First-principles data

r²SCAN+D3(BJ) gives ScHO2 in Cmc21 (at 6 GPa) a frequency of the lowest Γ-point optical mode (negative values denote imaginary frequencies) of 179.6 1/cm.
PET-OMat-S (machine-learned potential) predicts that Fe2PdPt in P3m1 has a frequency of the lowest Γ-point optical mode (negative values denote imaginary frequencies) of -69.26 1/cm.